Simulation summary

HSE06 predicts that TaNb3Mo4 [Pmmm] (+1.6% [010] uniaxial strain, lateral dimensions fixed) has a calculated VBM–CBM gap of 0.00 eV.